1. Ag1 Au1 Cl6 Cs2 (P4/mmm): HSEsol calculated density 4.54 g/cc, formation energy with respect to competing phases 39 meV atom⁻¹
2. Cd1 In2 Zr4 (Cmmm): r²SCAN calculated density 7.64 g/cc, formation energy with respect to competing phases 10 meV atom⁻¹, atomisation energy per atom 4.40 eV/atom, density of states at the Fermi level 0.61 per eV per atom
3. B1 Lu1 Si1 (P-6m2): r²SCAN calculated density 8.46 g/cc, formation energy with respect to competing phases -7 meV atom⁻¹, atomisation energy per atom 5.75 eV/atom, density of states at the Fermi level 0.15 per eV per atom
4. Zr2Ni2AlSb (R3m): r²SCAN calculated density 6.82 g/cc, formation energy with respect to competing phases -61 meV atom⁻¹, atomisation energy per atom 5.23 eV/atom
5. LaMg2Si2 (P4/mmm): r²SCAN calculated density 3.73 g/cc, formation energy with respect to competing phases -26 meV atom⁻¹, atomisation energy per atom 3.86 eV/atom, density of states at the Fermi level 0.30 per eV per atom
6. Co3 Na1 O4 (I-42m): r2SCAN+U calculated density 4.43 g/cc, formation energy with respect to competing phases 87 meV atom⁻¹
7. SrZnV2O7 (P21/c): r²SCAN calculated density 4.14 g/cc, formation energy with respect to competing phases -4 meV atom⁻¹, atomisation energy per atom 5.60 eV/atom
8. Y3Si2O6Cl5 (C2/m): r²SCAN calculated density 3.19 g/cc, formation energy with respect to competing phases 2 meV atom⁻¹, atomisation energy per atom 5.91 eV/atom